Calculated properties

Within r²SCAN, Sc3MgPt2 in Pmc21 is found to have a 44 component of the elastic stiffness tensor in Voigt notation of 11.2 GPa, a 55 component of the elastic stiffness tensor in Voigt notation of 43.0 GPa and a 66 component of the elastic stiffness tensor in Voigt notation of 23.9 GPa.